Relaxed structures from a DFT study of Zn on Al's site near the interface of amorphous Al2O3 on amorphous In3GaZn2O8

They can include metastable forms and reference structures, such as a clean host or a free molecule. Learned potentials proposed many of the starting structures, and made any amorphous part.

A periodic cell (Al51Ga10In30O158Zn21, charge +1), relaxed in r2SCAN:
270
Lattice="11 0 0 0 11 0 0 0 26.1985" pbc="T T T"
O 0.366 10.121 0.191
In 8.309 3.489 0.303
O 7.526 9.441 0.26
In 2.545 3.766 0.607
O 5.582 7.108 0.627
Zn 6.872 0.192 0.823
Zn 3.55 0.382 0.761
O 9.257 5.17 0.997
Ga 5.744 5.219 1.056
In 3.5 7.452 1.09
In 9.393 9.146 1.115
O 5.957 3.167 1.161
O 1.35 7.768 1.173
O 3.862 5.213 1.424
In 0.108 6.066 1.415
Zn 0.051 2.479 1.566
O 9.183 2.263 1.715
O 3.287 9.708 1.72
O 3.305 2.07 1.911
Zn 1.347 9.741 1.94
O 1.042 4.01 2.268
O 9.431 7.503 2.432
O 5.857 0.107 2.478
O 0.867 0.842 2.548
O 8.858 10.555 2.592
Zn 8.465 5.719 2.682
In 5.329 2.129 2.824
O 6.533 5.615 2.781
O 3.975 7.297 3.155
Zn 4.147 5.213 3.407
Ga 10.349 0.145 3.493
Ga 2.348 1.569 3.451
Zn 8.88 2.759 3.527
In 4.324 9.506 3.534
O 0.591 6.551 3.617
O 0.248 9.479 3.619
O 7.172 1.996 3.952
O 9.452 4.533 4.022
Ga 10.2 7.757 4.127
O 4.724 3.556 4.247
In 7.294 10.719 4.173
O 3.597 0.435 4.266
In 0.666 4.479 4.309
Zn 2.345 7.165 4.269
O 6.162 8.955 4.268
O 10.042 1.525 4.625
In 6.443 6.91 4.568
O 2.677 5.331 4.815
O 1.797 2.61 4.87
O 8.554 7.158 5.049
O 2.99 8.769 5.2
Zn 1.209 9.511 5.343
O 8.855 10.18 5.611
In 6.369 2.902 5.654
O 6.873 5.018 5.72
O 10.876 8.131 5.892
Zn 4.359 0.531 6.039
O 6.411 0.545 6.026
In 3.22 3.888 6.114
In 8.991 5.045 6.062
O 0.139 4.872 6.315
O 5.182 6.951 6.283
In 9.157 1.055 6.492
Zn 1.215 1.62 6.475
O 4.567 2.395 6.642
O 8.192 2.993 6.793
O 1.231 10.703 6.818
In 8.909 8.441 6.883
Zn 0.438 6.609 7.054
In 3.933 8.325 7.108
Zn 5.882 5.514 7.332
O 10.671 1.973 7.492
O 4.333 10.365 7.622
O 2.149 2.887 7.687
O 9.404 6.459 7.66
O 1.846 7.822 7.826
O 7.189 8.789 8.031
In 6.466 10.814 8.043
O 4.213 4.745 8.097
Ga 0.963 9.515 8.176
O 8.398 0.622 8.445
In 4.015 2.592 8.707
O 10.219 9.168 8.726
In 7.82 2.832 8.897
O 6.872 4.872 8.926
O 5.975 1.777 8.958
In 0.401 3.068 9.041
O 4.385 8.108 9.247
Zn 8.687 5.662 9.258
O 9.524 3.933 9.736
Zn 2.363 7.574 9.764
O 1.829 9.726 9.81
In 3.967 10.181 9.884
O 3.245 1.156 10.028
In 6.599 8.242 9.97
In 4.899 5.23 10.068
O 6.089 10.284 10.215
In 9.243 0.192 10.286
Ga 10.202 8.115 10.295
O 10.859 1.453 10.401
O 1.845 3.721 10.357
O 8.551 7.25 10.415
O 0.585 6.941 10.48
Zn 1.467 0.472 10.664
O 4.644 3.293 10.751
O 7.995 1.831 10.925
Zn 6.005 1.727 10.969
O 3.254 6.346 11.018
O 6.056 6.545 11.172
O 9.856 9.569 11.483
Ga 3.008 2.725 11.561
In 1.474 5.345 11.663
In 9.383 3.107 11.889
O 3.726 9.555 12.011
Zn 7.923 6.398 12.134
O 2.076 1.301 12.337
In 4.51 7.494 12.316
O 10.89 4.394 12.602
O 7.963 4.548 12.576
O 5.265 1.28 12.682
O 6.228 8.654 12.665
O 2.853 4.127 12.791
Zn 5.441 10.396 12.832
O 9.999 1.489 13.252
Ga 9.915 8.959 13.271
O 0.592 8.229 13.442
O 8.644 7.617 13.459
Ga 0.81 1.372 13.628
In 2.377 9.37 13.604
O 3.379 7.483 13.995
Ga 5.833 2.111 14.213
O 5.625 3.953 14.179
Al 7.494 4.238 14.253
Al 0.097 4.259 14.345
Zn 3.756 4.554 14.355
O 7.651 2.45 14.475
O 1.207 10.833 14.537
In 7.126 8.556 14.591
O 6.293 10.495 14.644
O 0.879 2.761 14.799
O 1.407 5.346 14.809
O 9.398 9.941 14.782
O 9.484 4.513 15.02
Zn 0.769 7.154 15.025
In 9.095 1.107 15.198
O 7.269 5.679 15.362
O 3.059 9.392 15.659
O 5.179 1.602 15.908
O 4.012 5.775 15.887
O 10.048 7.28 15.935
Al 3.65 7.65 15.86
O 5.6 7.686 15.905
Al 8.959 5.91 15.991
Al 1.774 10.469 16.241
Al 6.074 0.089 16.274
O 2.928 3.502 16.305
Al 9.693 8.981 16.313
Al 5.734 5.844 16.377
Al 2.228 5.202 16.546
O 1.963 7.05 16.497
Al 1.188 2.588 16.584
O 7.976 8.631 16.626
O 10.316 1.998 16.732
O 7.754 0.429 16.761
O 2.029 1.075 16.858
O 0.235 9.714 16.936
Al 4.459 2.884 16.961
O 0.509 4.241 17.123
O 5.686 4.176 17.22
O 5.433 9.876 17.383
Al 9.728 3.526 17.46
Al 6.467 8.298 17.482
O 8.839 5.108 17.563
O 7.98 2.85 17.875
O 6.596 6.42 17.942
O 3.918 7.755 17.876
Al 7.212 4.426 18.12
O 2.544 10.205 18.219
Al 7.869 1.186 18.35
O 4.158 1.994 18.438
O 2.479 5.26 18.358
Al 4.064 9.411 18.375
Al 2.498 1.079 18.698
Al 0.787 9.589 18.666
O 1.367 2.516 18.762
Al 2.662 6.928 18.824
Al 1.073 4.343 19.041
O 6.431 0.576 19.201
O 1.282 7.965 19.156
O 6.77 8.557 19.245
O 10.125 3.448 19.262
O 10.109 9.068 19.285
O 9.279 0.838 19.375
Al 10.836 1.812 19.548
O 10.996 5.708 19.513
O 0.749 0.173 19.57
Al 7.167 6.823 19.666
Al 5.019 1.532 19.944
O 7.44 4.736 19.877
Al 10.619 7.415 19.897
Al 9.373 5.014 20.003
O 8.877 6.798 20.036
O 4.492 9.378 20.159
Al 6.343 9.99 20.318
Al 9.435 10.32 20.285
O 3.311 0.864 20.396
O 3.397 6.775 20.453
O 1.836 4.257 20.832
O 5.846 2.845 20.928
O 5.89 6.406 20.853
O 7.934 10.184 21.11
Al 4.765 7.765 21.25
O 0.408 1.883 21.28
Al 6.071 4.657 21.287
O 5.516 0.37 21.424
Al 0.914 0.171 21.466
Al 2.915 5.481 21.534
Al 3.752 10.483 21.502
O 0.1 7.425 21.624
O 2.045 9.813 21.566
O 9.717 4.669 21.726
O 10.379 10.378 21.755
O 6.113 8.767 21.971
Al 1.374 3.076 22.058
O 4.32 4.581 22.171
Al 6.39 1.722 22.251
Al 1.678 8.146 22.387
Al 0.099 5.735 22.538
O 3.593 8.225 22.573
O 8.087 2.134 22.693
O 1.874 6.296 22.703
Al 7.527 9.476 22.671
O 7.117 4.773 22.807
Al 8.675 3.864 22.905
O 2.763 2.388 22.968
O 0.672 4.054 23.286
O 3.923 10.873 23.333
O 0.973 0.406 23.456
Al 4.104 3.418 23.502
O 8.971 8.84 23.483
Al 10.437 9.966 23.451
O 5.544 2.376 23.679
O 7.003 10.949 23.656
Al 2.61 0.87 23.889
O 0.727 8.775 23.869
O 10.127 5.956 23.989
O 4.987 6.368 24.104
Al 8.311 1.184 24.228
Al 6.539 5.697 24.232
Al 4.112 7.833 24.198
Al 5.348 10.72 24.381
O 9.264 3.514 24.548
Al 9.282 7.362 24.486
O 9.769 0.266 24.572
O 7.564 7.045 24.834
O 5.349 9.018 24.826
Al 10.967 4.079 24.889
Al 0.458 0.697 25.346
O 3.985 3.396 25.285
O 2.794 8.016 25.341
O 2.287 0.768 25.575
Al 5.653 2.58 25.598
O 6.57 4.54 25.573
Al 1.005 8.432 25.641
O 7.42 1.738 25.655
O 5.146 0.731 25.833
O 0.322 2.442 25.8
Al 6.542 8.148 25.821
O 10.235 7.832 25.886
O 1.038 5.02 25.968

A periodic cell (Al51Ga10In30O158Zn21, charge +1), relaxed in r2SCAN:
270
Lattice="11 0 0 0 11 0 0 0 26.1985" pbc="T T T"
O 0.36 10.112 0.191
In 8.306 3.494 0.301
O 7.529 9.447 0.255
In 2.548 3.767 0.606
O 5.58 7.116 0.625
Zn 6.878 0.197 0.819
Zn 3.555 0.376 0.756
O 9.249 5.172 0.999
Ga 5.745 5.226 1.05
In 3.499 7.453 1.088
In 9.396 9.14 1.105
O 5.959 3.172 1.156
O 1.348 7.761 1.166
O 3.862 5.214 1.42
In 0.103 6.063 1.402
Zn 0.053 2.471 1.569
O 9.184 2.264 1.71
O 3.284 9.704 1.719
O 3.303 2.065 1.908
Zn 1.345 9.733 1.938
O 1.042 4.009 2.26
O 9.431 7.502 2.426
O 5.857 0.106 2.473
O 0.866 0.837 2.549
O 8.858 10.549 2.59
Zn 8.463 5.718 2.686
In 5.331 2.129 2.816
O 6.529 5.616 2.779
O 3.972 7.295 3.154
Zn 4.147 5.209 3.406
Ga 10.348 0.139 3.493
Ga 2.349 1.564 3.45
Zn 8.879 2.75 3.526
In 4.319 9.5 3.534
O 0.588 6.547 3.611
O 0.248 9.474 3.618
O 7.169 1.99 3.952
O 9.449 4.524 4.019
Ga 10.198 7.752 4.123
O 4.72 3.549 4.242
In 7.291 10.716 4.171
O 3.591 0.426 4.267
In 0.663 4.476 4.301
Zn 2.341 7.16 4.267
O 6.158 8.953 4.269
O 10.034 1.514 4.629
In 6.439 6.907 4.567
O 2.676 5.325 4.811
O 1.791 2.605 4.868
O 8.552 7.15 5.043
O 2.982 8.763 5.201
Zn 1.203 9.508 5.345
O 8.845 10.173 5.618
In 6.36 2.896 5.652
O 6.87 5.011 5.715
O 10.871 8.124 5.89
Zn 4.357 0.52 6.038
O 6.409 0.54 6.03
In 3.206 3.884 6.118
In 8.987 5.032 6.06
O 0.136 4.869 6.307
O 5.178 6.943 6.281
In 9.144 1.048 6.499
Zn 1.199 1.62 6.473
O 4.555 2.386 6.637
O 8.177 2.986 6.8
O 1.209 10.701 6.821
In 8.903 8.429 6.88
Zn 0.431 6.601 7.051
In 3.924 8.313 7.106
Zn 5.879 5.504 7.328
O 10.651 1.996 7.479
O 4.329 10.354 7.622
O 2.138 2.878 7.694
O 9.395 6.445 7.66
O 1.837 7.812 7.825
O 7.182 8.779 8.028
In 6.464 10.804 8.046
O 4.203 4.734 8.085
Ga 0.949 9.504 8.172
O 8.392 0.621 8.462
In 4.008 2.575 8.7
O 10.208 9.147 8.718
In 7.811 2.829 8.907
O 6.859 4.864 8.927
O 5.968 1.766 8.963
In 0.381 3.054 9.049
O 4.378 8.089 9.242
Zn 8.674 5.655 9.259
O 9.509 3.929 9.767
Zn 2.342 7.568 9.768
O 1.819 9.708 9.805
In 3.958 10.167 9.879
O 3.232 1.142 10.02
In 6.582 8.223 9.96
In 4.867 5.228 10.056
O 6.08 10.266 10.218
In 9.219 0.197 10.315
Ga 10.183 8.11 10.293
O 10.853 1.431 10.394
O 1.806 3.719 10.371
O 8.533 7.242 10.419
O 0.562 6.932 10.483
Zn 1.458 0.452 10.66
O 4.619 3.289 10.74
Zn 5.985 1.726 10.969
O 7.98 1.843 10.951
O 3.228 6.338 11.017
O 6.037 6.526 11.168
O 9.845 9.562 11.488
Ga 2.987 2.719 11.552
In 1.439 5.344 11.675
In 9.356 3.128 11.931
O 3.712 9.524 11.997
Zn 7.897 6.416 12.148
O 2.066 1.289 12.328
In 4.499 7.471 12.32
O 7.945 4.571 12.634
O 5.231 1.252 12.665
O 10.853 4.424 12.665
O 6.223 8.627 12.671
O 2.834 4.126 12.776
Zn 5.436 10.37 12.8
O 10.001 1.511 13.27
Ga 9.919 8.947 13.276
O 0.593 8.21 13.442
O 8.642 7.612 13.473
Ga 0.815 1.361 13.634
In 2.378 9.355 13.601
O 3.376 7.472 14.001
Ga 5.798 2.035 14.213
O 5.527 3.888 14.176
Al 7.321 4.206 14.234
Al 0.14 4.24 14.394
Zn 3.661 4.512 14.398
O 7.614 2.445 14.458
O 1.211 10.817 14.532
In 7.13 8.581 14.589
O 6.288 10.516 14.637
O 0.946 2.744 14.8
O 1.465 5.338 14.806
O 9.4 9.944 14.776
Zn 0.779 7.137 15.028
In 9.097 1.128 15.205
O 9.602 4.429 15.238
O 7.274 5.614 15.374
O 3.07 9.383 15.656
O 5.182 1.583 15.93
O 4.021 5.775 15.9
O 10.048 7.273 15.918
Al 3.657 7.642 15.861
O 5.619 7.677 15.899
Al 8.963 5.896 16.011
Al 1.789 10.46 16.235
Al 6.088 0.08 16.284
O 2.961 3.502 16.302
Al 9.703 8.978 16.303
Al 5.734 5.843 16.398
O 1.964 7.043 16.505
Al 1.225 2.575 16.596
Al 2.244 5.2 16.577
O 7.986 8.631 16.621
O 10.358 1.991 16.729
O 7.77 0.427 16.755
O 2.068 1.062 16.849
O 0.248 9.704 16.926
Al 4.481 2.88 16.971
O 0.575 4.251 17.117
O 5.697 4.176 17.233
Al 9.76 3.578 17.347
O 5.446 9.865 17.384
Al 6.482 8.293 17.483
O 8.853 5.155 17.619
O 8.008 2.865 17.809
O 6.599 6.428 17.944
O 3.925 7.749 17.874
Al 7.232 4.423 18.12
O 2.557 10.197 18.218
Al 7.886 1.212 18.332
O 4.169 1.996 18.445
O 2.509 5.259 18.379
Al 4.074 9.403 18.375
Al 2.515 1.069 18.695
O 1.393 2.513 18.738
Al 0.796 9.587 18.657
Al 2.673 6.929 18.836
Al 1.083 4.34 19.035
O 6.447 0.595 19.186
O 10.152 3.461 19.198
O 1.293 7.969 19.157
O 6.786 8.561 19.244
O 10.115 9.072 19.273
O 9.286 0.851 19.361
O 0.757 0.177 19.546
Al 10.842 1.823 19.505
O 0.018 5.718 19.502
Al 7.178 6.825 19.668
Al 5.03 1.536 19.947
O 7.443 4.727 19.875
Al 10.625 7.419 19.888
Al 9.387 5.009 19.953
O 8.888 6.796 20.031
O 4.505 9.377 20.156
Al 6.354 9.999 20.307
Al 9.44 10.331 20.269
O 3.316 0.862 20.396
O 3.406 6.781 20.463
O 1.842 4.256 20.828
O 5.852 2.846 20.934
O 5.902 6.409 20.855
O 7.941 10.195 21.101
O 0.414 1.889 21.249
Al 6.083 4.657 21.286
Al 4.778 7.767 21.257
Al 0.921 0.177 21.439
O 5.528 0.372 21.412
Al 2.919 5.48 21.534
Al 3.759 10.481 21.497
O 0.106 7.432 21.614
O 2.049 9.816 21.555
O 9.732 4.655 21.685
O 10.388 10.384 21.737
Al 1.371 3.074 22.048
O 6.121 8.775 21.973
O 4.326 4.583 22.172
Al 6.404 1.719 22.253
Al 1.682 8.15 22.38
Al 0.089 5.732 22.52
O 3.596 8.233 22.572
O 8.098 2.15 22.684
O 1.866 6.295 22.696
Al 7.533 9.494 22.665
O 7.131 4.782 22.805
Al 8.696 3.884 22.895
O 2.76 2.39 22.965
O 0.664 4.049 23.279
O 3.931 10.879 23.322
O 0.973 0.41 23.441
Al 10.445 9.979 23.434
Al 4.106 3.415 23.497
O 8.975 8.857 23.475
O 7.009 10.972 23.643
O 5.548 2.377 23.677
Al 2.61 0.866 23.877
O 10.077 5.957 23.938
O 0.73 8.781 23.861
O 4.992 6.38 24.098
Al 8.33 1.214 24.224
Al 6.545 5.707 24.226
Al 4.116 7.843 24.197
Al 5.355 10.732 24.374
O 9.275 3.49 24.543
Al 9.277 7.372 24.468
O 9.776 0.272 24.566
O 7.561 7.06 24.829
O 5.35 9.031 24.825
Al 10.984 4.029 24.889
Al 0.465 0.681 25.342
O 3.984 3.396 25.281
O 2.794 8.015 25.337
O 2.293 0.74 25.563
Al 5.654 2.581 25.594
O 6.573 4.55 25.569
Al 1.004 8.427 25.632
O 7.423 1.744 25.653
O 5.15 0.736 25.831
O 0.341 2.423 25.802
Al 6.54 8.157 25.818
O 10.237 7.82 25.871
O 1.029 5.008 25.955

A periodic cell (Al51Ga10In30O158Zn21, net moment 1 μB), relaxed in r2SCAN:
270
Lattice="11 0 0 0 11 0 0 0 26.1985" pbc="T T T"
O 0.362 10.118 0.191
In 8.3 3.493 0.304
O 7.526 9.44 0.256
In 2.534 3.769 0.602
O 5.568 7.103 0.597
Zn 6.889 0.197 0.835
Zn 3.544 0.391 0.772
O 9.247 5.184 0.97
Ga 5.736 5.219 1.052
In 3.495 7.455 1.093
In 9.393 9.142 1.119
O 5.949 3.171 1.157
O 1.348 7.765 1.168
O 3.853 5.215 1.416
In 0.107 6.058 1.415
Zn 0.041 2.488 1.569
O 9.174 2.268 1.709
O 3.283 9.71 1.721
O 3.292 2.082 1.905
Zn 1.344 9.748 1.944
O 1.031 4.027 2.259
O 9.441 7.499 2.427
O 5.853 0.122 2.47
O 0.862 0.851 2.548
O 8.853 10.559 2.585
Zn 8.466 5.721 2.671
In 5.32 2.137 2.829
O 6.536 5.63 2.759
O 3.981 7.297 3.149
Zn 4.145 5.22 3.409
Ga 10.339 0.155 3.498
Ga 2.339 1.588 3.456
Zn 8.872 2.776 3.524
In 4.327 9.517 3.537
O 0.6 6.559 3.614
O 0.244 9.488 3.611
O 7.166 2.009 3.951
O 9.457 4.551 4.011
Ga 10.205 7.76 4.127
O 4.72 3.566 4.236
O 6.18 8.965 4.224
In 7.293 10.741 4.183
O 3.602 0.457 4.253
In 0.668 4.488 4.315
Zn 2.353 7.175 4.277
O 10.034 1.546 4.614
In 6.447 6.925 4.564
O 2.681 5.344 4.822
O 1.791 2.632 4.87
O 8.558 7.181 5.043
O 3.007 8.78 5.187
Zn 1.219 9.517 5.334
O 8.862 10.212 5.61
In 6.361 2.921 5.657
O 6.873 5.033 5.688
O 10.884 8.144 5.884
Zn 4.342 0.558 6.04
O 6.395 0.558 6.02
In 8.985 5.064 6.056
In 3.207 3.923 6.153
O 0.134 4.888 6.317
O 5.219 7.004 6.291
In 9.167 1.092 6.5
Zn 1.234 1.625 6.49
O 4.559 2.418 6.641
O 8.187 3.02 6.79
O 1.308 10.703 6.802
In 8.913 8.472 6.882
Zn 0.433 6.629 7.061
In 3.952 8.35 7.114
Zn 5.906 5.54 7.325
O 10.687 1.915 7.54
O 9.402 6.485 7.649
O 4.333 10.391 7.62
O 2.155 2.914 7.706
O 1.866 7.846 7.812
In 6.463 10.853 8.047
O 4.221 4.773 8.084
O 7.217 8.836 8.063
Ga 0.985 9.548 8.166
O 8.388 0.657 8.451
In 4.011 2.622 8.722
O 10.236 9.187 8.691
In 7.826 2.867 8.906
O 6.892 4.887 8.926
O 5.974 1.824 8.961
In 0.405 3.084 9.025
Zn 8.695 5.685 9.251
O 4.407 8.152 9.27
O 9.546 3.965 9.75
Zn 2.372 7.595 9.742
O 1.813 9.763 9.817
In 3.961 10.221 9.868
O 3.235 1.183 10.035
In 4.908 5.255 10.04
In 6.644 8.311 10.021
O 6.084 10.354 10.209
In 9.237 0.242 10.284
Ga 10.213 8.142 10.26
O 1.806 3.744 10.391
O 0.577 6.942 10.408
O 8.571 7.268 10.416
O 10.848 1.51 10.465
Zn 1.471 0.526 10.68
O 4.618 3.336 10.768
O 8.005 1.878 10.943
Zn 6.006 1.759 10.973
O 3.255 6.371 11
O 6.088 6.54 11.149
O 9.816 9.589 11.445
Ga 2.99 2.799 11.606
In 1.448 5.395 11.646
In 9.451 3.117 11.896
O 3.728 9.586 11.984
Zn 7.947 6.372 12.11
In 4.553 7.57 12.206
O 2.084 1.342 12.372
O 8.003 4.54 12.614
O 6.297 8.705 12.559
O 5.275 1.34 12.704
O 10.901 4.462 12.684
O 2.797 4.198 12.838
Zn 5.456 10.442 12.817
O 0.59 8.184 13.241
Ga 9.912 8.943 13.213
O 10.018 1.478 13.286
O 8.68 7.566 13.467
In 2.359 9.329 13.521
Ga 0.834 1.338 13.686
O 3.493 7.475 13.937
Ga 5.814 2.185 14.22
O 5.635 4.043 14.241
Zn 3.844 4.828 14.207
Al 7.556 4.256 14.298
Al 0.138 4.285 14.422
O 7.635 2.468 14.519
In 7.146 8.54 14.525
O 1.199 10.731 14.529
O 6.295 10.438 14.645
O 9.383 9.897 14.743
O 0.888 2.751 14.837
Zn 0.706 7.23 14.935
O 1.34 5.447 15.029
O 9.493 4.504 15.093
In 9.073 1.074 15.184
O 7.281 5.669 15.43
O 3.464 9.672 15.474
Al 3.755 7.769 15.769
O 5.205 1.577 15.901
O 3.857 5.846 15.944
O 5.613 7.642 15.88
O 10.091 7.277 16.01
O 1.968 8.301 15.968
Al 8.97 5.924 16.053
Al 1.781 10.277 16.237
Al 6.074 0.046 16.256
Al 9.672 8.987 16.308
O 2.92 3.375 16.381
Al 5.681 5.818 16.385
Al 2.235 4.983 16.522
Al 1.139 2.464 16.62
O 7.971 8.577 16.595
O 10.271 1.942 16.744
O 7.751 0.381 16.762
O 1.973 0.944 16.846
Al 4.465 2.805 16.971
O 0.101 9.808 16.995
O 0.485 4.145 17.138
O 5.627 4.165 17.229
Al 9.698 3.489 17.442
O 5.446 9.83 17.388
Al 6.488 8.267 17.474
O 8.827 5.088 17.614
O 3.842 7.745 17.814
O 7.939 2.824 17.86
O 6.552 6.397 17.95
Al 7.18 4.404 18.116
O 2.344 5.375 18.249
O 2.532 10.119 18.189
Al 7.862 1.154 18.343
O 4.154 1.904 18.435
Al 4.071 9.373 18.381
Al 2.47 0.999 18.677
O 1.365 2.471 18.742
Al 0.724 9.567 18.663
Al 2.66 6.955 18.873
Al 1.014 4.325 19.012
O 1.236 7.933 19.105
O 6.43 0.537 19.208
O 6.771 8.529 19.243
O 10.111 3.41 19.253
O 10.08 9.04 19.338
O 9.268 0.814 19.381
Al 10.829 1.78 19.537
O 10.963 5.681 19.514
O 0.755 0.144 19.567
Al 7.145 6.793 19.673
O 7.403 4.696 19.875
Al 10.592 7.384 19.919
Al 5.001 1.473 19.955
Al 9.347 4.987 19.981
O 8.846 6.764 20.04
O 4.486 9.324 20.159
Al 6.339 9.956 20.323
Al 9.414 10.307 20.309
O 3.29 0.794 20.392
O 3.397 6.74 20.46
O 1.851 4.238 20.79
O 5.821 2.796 20.935
O 5.875 6.372 20.859
O 7.915 10.176 21.129
O 0.411 1.866 21.265
Al 6.056 4.615 21.287
Al 4.771 7.732 21.276
O 5.496 0.321 21.425
Al 0.911 0.152 21.465
Al 3.729 10.419 21.517
Al 2.901 5.457 21.553
O 0.079 7.407 21.634
O 2.015 9.772 21.563
O 9.698 4.651 21.711
O 10.363 10.39 21.769
Al 1.371 3.067 22.032
O 6.12 8.734 21.974
O 4.312 4.554 22.169
Al 6.383 1.67 22.258
Al 1.642 8.113 22.391
Al 0.085 5.734 22.525
O 3.587 8.234 22.564
O 8.078 2.122 22.675
O 1.876 6.274 22.719
Al 7.516 9.469 22.69
O 7.104 4.752 22.803
Al 8.664 3.85 22.892
O 2.753 2.373 22.955
O 0.659 4.04 23.259
O 3.908 10.856 23.339
O 0.969 0.391 23.453
Al 4.098 3.391 23.498
O 8.963 8.839 23.497
Al 10.431 9.964 23.46
O 6.991 10.963 23.647
O 5.533 2.345 23.677
Al 2.599 0.862 23.888
O 0.715 8.764 23.875
O 10.111 5.928 23.987
O 4.987 6.381 24.058
Al 8.322 1.212 24.23
Al 6.53 5.694 24.221
Al 4.109 7.841 24.194
Al 5.339 10.729 24.388
O 9.257 3.472 24.531
Al 9.283 7.349 24.487
O 9.765 0.27 24.577
O 7.559 7.039 24.825
O 5.357 9.021 24.812
Al 10.958 4.075 24.871
O 3.977 3.39 25.276
O 2.795 8.024 25.338
Al 0.454 0.697 25.353
O 2.283 0.764 25.575
Al 5.646 2.576 25.601
O 6.557 4.537 25.559
Al 1.002 8.429 25.645
O 7.412 1.739 25.655
O 5.138 0.732 25.84
O 0.323 2.444 25.794
Al 6.543 8.148 25.814
O 1.03 5.019 25.948
O 10.231 7.827 25.883
